First-principles data

compound & symmetry & theory & result \\
\hline
FeCoP$_4$O$_{12}$ & C2/c, No. 15 & r2SCAN+U & Co 3d PDOS per atom integrated over occupied states 7.2; cobalt 3d band centre (filled states only, valence band top at zero) -3.41 eV; Fe 3d PDOS per atom integrated over occupied states 6.1; iron 3d band centre (filled states only, valence band top at zero) -3.26 eV; P 3p PDOS per atom integrated over occupied states 1.0; phosphorus 3p band centre (filled states only, valence band top at zero) -7.41 eV \\
Mg$_2$Ir$_3$PtGe$_4$ (magnesium iridium platinum germanide) & P-4m2, No. 115 & DFT-r2SCAN & Pt 5d PDOS per atom integrated over occupied states 9.0; Pt 5d-band center vs. E$_F$ (occupied states) -4.46 eV; Ir 5d PDOS per atom integrated over occupied states 8.2; Ir 5d-band center vs. E$_F$ (occupied states) -3.41 eV; Ge 4s PDOS per atom integrated over occupied states 1.4; Ge 4s-band center vs. E$_F$ (occupied states) -9.88 eV \\
Na$_3$Hg$_2$RhO$_6$ (sodium mercury rhodium oxide) & C2/m, No. 12 & DFT-r2SCAN & Hg 5d PDOS per atom integrated over occupied states 9.9; mercury 5d band centre (filled states only, valence band top at zero) -5.63 eV; Rh 4d PDOS per atom integrated over occupied states 6.7; rhodium 4d band centre (filled states only, valence band top at zero) -3.79 eV; O 2p PDOS per atom integrated over occupied states 5.0; oxygen 2p band centre (filled states only, valence band top at zero) -2.72 eV \\
Ba-Pt-Au compound Ba$_8$PtAu$_3$ & C222, No. 21 & DFT-r2SCAN & Ba 5p PDOS per atom integrated over occupied states 6.0; Ba 5p-band center vs. E$_F$ (occupied states) -14.57 eV; Pt 5d PDOS per atom integrated over occupied states 9.5; Pt 5d-band center vs. E$_F$ (occupied states) -3.17 eV; Au 5d PDOS per atom integrated over occupied states 9.8; Au 5d-band center vs. E$_F$ (occupied states) -4.92 eV \\
CaCo$_3$Rh$_3$As$_4$ (calcium cobalt rhodium arsenide) & P-6m2, No. 187 & DFT-r2SCAN & Co 3d PDOS per atom integrated over occupied states 7.9; Co 3d-band center vs. E$_F$ (occupied states) -2.14 eV; Rh 4d PDOS per atom integrated over occupied states 8.3; Rh 4d-band center vs. E$_F$ (occupied states) -2.98 eV; As 4s PDOS per atom integrated over occupied states 1.6; As 4s-band center vs. E$_F$ (occupied states) -12.38 eV \\
Mg$_2$CuSi (magnesium copper silicide) & Amm2, No. 38 & DFT-r2SCAN & Cu 3d PDOS per atom integrated over occupied states 9.8; Cu 3d-band center vs. E$_F$ (occupied states) -3.56 eV; Si 3p PDOS per atom integrated over occupied states 3.9; Si 3p-band center vs. E$_F$ (occupied states) -3.20 eV \\
Fe-Co-Pt compound FeCoPt$_3$ & P2$_1$/m, No. 11 & DFT-r2SCAN & Fe 3d PDOS per atom integrated over occupied states 6.5; Fe 3d-band center vs. E$_F$ (occupied states) -3.63 eV; Co 3d PDOS per atom integrated over occupied states 7.7; Co 3d-band center vs. E$_F$ (occupied states) -2.72 eV; Pt 5d PDOS per atom integrated over occupied states 9.0; Pt 5d-band center vs. E$_F$ (occupied states) -3.70 eV \\
AcInSn$_2$Br$_8$ (actinium indium tin bromide) & P-1, No. 2 & r2SCAN+rVV10 & In 5s PDOS per atom integrated over occupied states 1.9; indium 5s band centre (filled states only, valence band top at zero) -2.28 eV; In 5p PDOS per atom integrated over occupied states 0.8; Ac 6d PDOS per atom integrated over occupied states 1.6; Ac 5f PDOS per atom integrated over occupied states 0.4; actinium 5f band centre (filled states only, valence band top at zero) -2.35 eV \\
Ho-Pt-Bi compound HoPtBi & F-43m, No. 216 & DFT-r2SCAN & Bi 6p PDOS per atom integrated over occupied states 3.5; Bi 6p-band center vs. E$_F$ (occupied states) -3.51 eV \\
ScZrAuIn & P4mm & DFT-r2SCAN & Sc 3d PDOS per atom integrated over occupied states 1.9; Sc 3d-band center vs. E$_F$ (occupied states) -1.98 eV; Zr 4d PDOS per atom integrated over occupied states 3.1; Zr 4d-band center vs. E$_F$ (occupied states) -1.75 eV; Au 5d PDOS per atom integrated over occupied states 9.5; Au 5d-band center vs. E$_F$ (occupied states) -5.19 eV \\
YTlGeCl$_6$ & P312, No. 149 & r2SCAN+rVV10 & Ge 4p PDOS per atom integrated over occupied states 1.5; Cl 3p PDOS per atom integrated over occupied states 5.4; chlorine 3p band centre (filled states only, valence band top at zero) -2.49 eV \\
TiFePdGa & F-43m & DFT-r2SCAN & Ga 4s PDOS per atom integrated over occupied states 1.2; Ga 4s-band center vs. E$_F$ (occupied states) -7.33 eV; Ga 4p PDOS per atom integrated over occupied states 2.7; Ga 4p-band center vs. E$_F$ (occupied states) -3.31 eV \\
C4H12Cu3N20 & P-1 & r2SCAN+rVV10 & H 1s PDOS per atom integrated over occupied states 0.7; hydrogen 1s band centre (filled states only, valence band top at zero) -6.03 eV \\
HgMn(SeO4)2 & C2/m & r2SCAN+U & O 2p PDOS per atom integrated over occupied states 4.9; oxygen 2p band centre (filled states only, valence band top at zero) -3.73 eV \\
ordered Zr$_{0.5}$Ti$_{0.5}$Ni$_2$ & F-43m, No. 216 & DFT-r2SCAN & Zr 4d PDOS per atom integrated over occupied states 3.2; Zr 4d-band center vs. E$_F$ (occupied states) -2.80 eV; Ti 3d PDOS per atom integrated over occupied states 2.8; Ti 3d-band center vs. E$_F$ (occupied states) -2.14 eV; Ni 3d PDOS per atom integrated over occupied states 8.8; Ni 3d-band center vs. E$_F$ (occupied states) -2.40 eV \\
La3Au2In4 & C2/m & DFT-r2SCAN & La 5d PDOS per atom integrated over occupied states 2.1; La 5d-band center vs. E$_F$ (occupied states) -2.45 eV; La 4f PDOS per atom integrated over occupied states 0.2; La 4f-band center vs. E$_F$ (occupied states) -1.71 eV; Au 5d PDOS per atom integrated over occupied states 9.5; Au 5d-band center vs. E$_F$ (occupied states) -4.92 eV \\
FrNb(PO4)2 & C2/m & DFT-r2SCAN & Nb 4d PDOS per atom integrated over occupied states 2.5; niobium 4d band centre (filled states only, valence band top at zero) -4.75 eV; P 3p PDOS per atom integrated over occupied states 1.0; phosphorus 3p band centre (filled states only, valence band top at zero) -4.93 eV; O 2p PDOS per atom integrated over occupied states 5.0; oxygen 2p band centre (filled states only, valence band top at zero) -2.78 eV \\
Ba-Ga-Sn compound BaGa$_4$Sn$_{12}$ & Im-3, No. 204 & DFT-r2SCAN & Sn 5s PDOS per atom integrated over occupied states 1.5; Sn 5s-band center vs. E$_F$ (occupied states) -6.95 eV; Sn 5p PDOS per atom integrated over occupied states 2.4; Sn 5p-band center vs. E$_F$ (occupied states) -2.83 eV \\
Y$_{10}$Bi$_3$Sb$_3$ (yttrium bismuth antimonide) & P-62m, No. 189 & r2SCAN+rVV10 & Y 4d PDOS per atom integrated over occupied states 2.2; Y 4d-band center vs. E$_F$ (occupied states) -1.94 eV; Bi 6s PDOS per atom integrated over occupied states 1.6; Bi 6s-band center vs. E$_F$ (occupied states) -11.69 eV; Bi 6p PDOS per atom integrated over occupied states 3.7; Bi 6p-band center vs. E$_F$ (occupied states) -3.22 eV \\
C32H26N2O2S4 & P-1 & r2SCAN+rVV10 & C 2p PDOS per atom integrated over occupied states 2.7; carbon 2p band centre (filled states only, valence band top at zero) -5.57 eV; H 1s PDOS per atom integrated over occupied states 0.7; hydrogen 1s band centre (filled states only, valence band top at zero) -6.00 eV; O 2p PDOS per atom integrated over occupied states 4.6; oxygen 2p band centre (filled states only, valence band top at zero) -4.65 eV \\
tristrontium tungstate & C2/m, No. 12 & DFT-r2SCAN & W 5d PDOS per atom integrated over occupied states 3.0; tungsten 5d band centre (filled states only, valence band top at zero) -3.88 eV; O 2p PDOS per atom integrated over occupied states 5.1; oxygen 2p band centre (filled states only, valence band top at zero) -1.79 eV \\
CaFeRhGe$_2$ (calcium iron rhodium germanide) & I-4m2, No. 119 & DFT-r2SCAN & Fe 3d PDOS per atom integrated over occupied states 6.7; Fe 3d-band center vs. E$_F$ (occupied states) -2.83 eV; Rh 4d PDOS per atom integrated over occupied states 8.5; Rh 4d-band center vs. E$_F$ (occupied states) -2.92 eV; Ge 4s PDOS per atom integrated over occupied states 1.5; Ge 4s-band center vs. E$_F$ (occupied states) -9.22 eV \\
La-Ag-In compound La$_2$AgIn$_3$ & Pmm2, No. 25 & DFT-r2SCAN & La 5d PDOS per atom integrated over occupied states 2.2; La 5d-band center vs. E$_F$ (occupied states) -1.92 eV; La 4f PDOS per atom integrated over occupied states 0.1; La 4f-band center vs. E$_F$ (occupied states) -1.31 eV; Ag 4d PDOS per atom integrated over occupied states 9.7; Ag 4d-band center vs. E$_F$ (occupied states) -5.06 eV \\
Na-Mg-Sn compound Na$_2$MgSn & P6$_3$/mmc, No. 194 & DFT-r2SCAN & Sn 5s PDOS per atom integrated over occupied states 1.7; tin 5s band centre (filled states only, valence band top at zero) -7.04 eV; Sn 5p PDOS per atom integrated over occupied states 4.3; tin 5p band centre (filled states only, valence band top at zero) -1.50 eV \\
Y-Cu-Zn compound YCu$_{10}$Zn$_2$ & Fmmm, No. 69 & DFT-r2SCAN & Y 4d PDOS per atom integrated over occupied states 2.3; Y 4d-band center vs. E$_F$ (occupied states) -2.83 eV; Cu 3d PDOS per atom integrated over occupied states 9.8; Cu 3d-band center vs. E$_F$ (occupied states) -3.12 eV; Zn 3d PDOS per atom integrated over occupied states 10; Zn 3d-band center vs. E$_F$ (occupied states) -7.75 eV \\
Pd-Pt-Sn compound Pd$_2$PtSn$_4$ & R-3m, No. 166 & DFT-r2SCAN & Pd 4d PDOS per atom integrated over occupied states 9.3; Pd 4d-band center vs. E$_F$ (occupied states) -3.72 eV; Pt 5d PDOS per atom integrated over occupied states 9.1; Pt 5d-band center vs. E$_F$ (occupied states) -3.64 eV; Sn 5s PDOS per atom integrated over occupied states 1.5; Sn 5s-band center vs. E$_F$ (occupied states) -7.44 eV \\
Pd$_3$NiTiZr$_2$As$_4$ & Pm, No. 6 & DFT-r2SCAN & Pd 4d PDOS per atom integrated over occupied states 9.2; Pd 4d-band center vs. E$_F$ (occupied states) -3.69 eV; As 4s PDOS per atom integrated over occupied states 1.6; As 4s-band center vs. E$_F$ (occupied states) -12.06 eV; As 4p PDOS per atom integrated over occupied states 3.8; As 4p-band center vs. E$_F$ (occupied states) -4.13 eV \\
C14H12O2S2 & P-1 & r2SCAN+rVV10 & C 2p PDOS per atom integrated over occupied states 2.9; carbon 2p band centre (filled states only, valence band top at zero) -4.73 eV; H 1s PDOS per atom integrated over occupied states 0.7; hydrogen 1s band centre (filled states only, valence band top at zero) -5.57 eV; O 2p PDOS per atom integrated over occupied states 4.8; oxygen 2p band centre (filled states only, valence band top at zero) -2.73 eV \\
Rh-In-Ga compound Rh$_2$InGa$_2$ & P4/mbm, No. 127 & DFT-r2SCAN & Ga 4s PDOS per atom integrated over occupied states 1.0; Ga 4s-band center vs. E$_F$ (occupied states) -7.44 eV; Ga 4p PDOS per atom integrated over occupied states 2.0; Ga 4p-band center vs. E$_F$ (occupied states) -4.23 eV \\
Pd-Au-Zn compound PdAu$_5$Zn$_2$ & Pbam, No. 55 & DFT-r2SCAN & Pd 4d PDOS per atom integrated over occupied states 9.5; Pd 4d-band center vs. E$_F$ (occupied states) -2.91 eV; Au 5d PDOS per atom integrated over occupied states 9.8; Au 5d-band center vs. E$_F$ (occupied states) -4.88 eV; Zn 3d PDOS per atom integrated over occupied states 10; Zn 3d-band center vs. E$_F$ (occupied states) -7.79 eV \\
Hf-Ni-Rh compound HfNi$_4$Rh & F-43m, No. 216 & DFT-r2SCAN & Hf 5d PDOS per atom integrated over occupied states 3.1; Hf 5d-band center vs. E$_F$ (occupied states) -2.80 eV; Ni 3d PDOS per atom integrated over occupied states 8.8; Ni 3d-band center vs. E$_F$ (occupied states) -2.05 eV; Rh 4d PDOS per atom integrated over occupied states 8.4; Rh 4d-band center vs. E$_F$ (occupied states) -2.42 eV \\
zirconium phosphite & P-3, No. 147 & r2SCAN+rVV10 & Zr 4d PDOS per atom integrated over occupied states 1.7; zirconium 4d band centre (filled states only, valence band top at zero) -3.83 eV; H 1s PDOS per atom integrated over occupied states 1.0; hydrogen 1s band centre (filled states only, valence band top at zero) -3.64 eV; P 3p PDOS per atom integrated over occupied states 1.4; phosphorus 3p band centre (filled states only, valence band top at zero) -5.13 eV \\